B2BaGeO6 [R-3] (compare: mixture) was studied in PBE, where its band gap in PBE equals 4.04 eV.
Within PBE, beta-AlH4Li (compare: structure) is found to have a band gap in PBE of 3.99 eV.